According to HSE, monoclinic In3Ga2Sn2 (C2/m) (remark: doubtful) has a density of states within about 0.2 eV of the Fermi level of 0.381 states/eV per atom.